Calculated properties

## aqueous [Co(C6H5O7)(H2O)3]⁻, octahedral, quartet, ligand bound by 1 alcohol OH and 2 carboxyl O, protonated at coordinated alcohol O; ligand, in any protonation state: citrate
ωB97M-V/SMD//B3LYP-D4 with no outer waters results
Wiberg bond order from Co to the ligand's carboxyl O: 0.20
Wiberg bond order from Co to the ligand's alcohol OH: 0.15
lowest Wiberg bond order from Co to water: 0.14
highest Wiberg bond order from Co to water: 0.15